Computed values

DFT-r2SCAN gives MoRe$_{5}$Ti$_{4}$ (P4/mmm) an average volume per atom of 15 Å³/atom.

DFT-r2SCAN predicts that As$_{2}$Cu$_{3}$Sr (C2/m) has a volumetric mass density of 6.64 g/cc, an E$_{compound}$ − E$_{competing}$ phases of 5 meV per atom, a cohesive energy E$_{c}$ of 3.71 eV atom⁻¹ and a total DOS at the Fermi energy of 0.27 per eV per atom.

DFT-r2SCAN gives InScTe$_{3}$ (R3m) a modulus of elasticity in shear of 14 GPa and a Young modulus of 35 GPa.

r2SCAN+rVV10 gives the Al$_{3}$RuSc$_{2}$(10$\bar{1}$0) surface (P6$_{3}$/mmc) a vacuum work function of 3.5 eV.

DFT-r2SCAN gives AlCu$_{2}$InSSe$_{3}$ (P1) a volumetric mass density of 5.04 g/cc, an E$_{compound}$ − E$_{competing}$ phases of 25 meV per atom and a cohesive energy E$_{c}$ of 3.73 eV atom⁻¹.

DFT-r2SCAN gives AgPb$_{4}$ (Ccce) a ΔH$_{f}$ of 0.1 eV atom⁻¹.

DFT-r2SCAN gives the AgCuZn$_{2}$(110) surface (P4/mmm) a vacuum work function of 4.7 eV.

DFT-r2SCAN predicts that Co$_{4}$Ga$_{3}$Ge (R3) (temperature: 300) has a 4-phonon to total scattering rate ratio for heat-carrying modes (phonon BTE, r2SCAN, 300 K) of 3.9 % and a phonon MFP at 50% of cumulative κ$_{L}$ at 300 K from the Boltzmann transport equation with r2SCAN of 11.0 nm.

DFT-PBEsol gives the GeO$_{6}$SrTe(10$\bar{1}$1) surface (P312) (remark: may be polar) a surface formation energy of 1.0 J m-2.

DFT-HSE06 gives As$_{3}$CsO$_{12}$Zr$_{2}$ (R$\bar{3}$c) a theoretical lowest direct bandgap of 6.65 eV, a volumetric mass density of 4.09 g/cc and an E$_{compound}$ − E$_{competing}$ phases of -42 meV per atom.

DFT-HSE06 gives alpha-calcium pentafluoroaluminate (C2/c) a theoretical band gap of 9.6 eV.

DFT-PBEsol gives Ca$_{2}$NCl (calcium nitride chloride) (R$\bar{3}$m) (temperature: 300, grain: 20) a lattice thermal conductivity κ$_{l}$ parallel to c at T = 300 K from Boltzmann transport calculations with the PBEsol functional of 3.59 W m⁻¹ K⁻¹.

DFT-r2SCAN predicts that the (211) face of Sm$_{2}$Zr$_{2}$O$_{7}$ (samarium zirconate) (Fd$\bar{3}$m) has a surface formation energy of 1.8 J m-2.

AMSET without the carriers' screening of phonons (r2SCAN's bands fitted to HSE06's, with spin-orbit coupling) predicts that CaMgGe2O6 (C2/c) has an AMSET hole drift mobility at T = 900 K of 0.0 cm² V⁻¹ s⁻¹, a p-type PF_max (AMSET, 900 K) of 1.1 μW/(cm K²), a Seebeck coefficient calculated with AMSET at 900 K and a hole concentration of 10¹⁹ cm⁻³ of 587 μV K⁻¹, a ZT_max (p-type, T = 900 K, κ$_{ph}$ assumed) of 0.09, an AMSET hole mobility along the second-best axis at 900 K of 0.0 cm² V⁻¹ s⁻¹ and a hole POP scattering rate at 900 K (undoped crystal) of 1418.6 per ps.

DFT-r2SCAN gives the CCl$_{8}$Sc$_{5}$(201) surface (C2/m) a surface formation energy of 0.2 J m-2.

DFT-r2SCAN gives Cu$_{6}$GeSn (Pmm2) a width of the hyperbolic energy window of 0.00 eV, a C* value in CIELAB colour space of 5, a CIELAB L* of 79, a CIE a* of -3, a CIE b* of -4 and a minimum plasma frequency over polarization directions of 6.48 eV.